DFT results

With rev-vdW-DF2, we obtain for surface decomposition of Ru(C$_2$H$_5$)* to Ru* + C$_2$H$_5$* over Ru(0001) (remark: this method puts whole depositions too far uphill) a reaction energy (each species adsorbed separately) of 0.07 eV.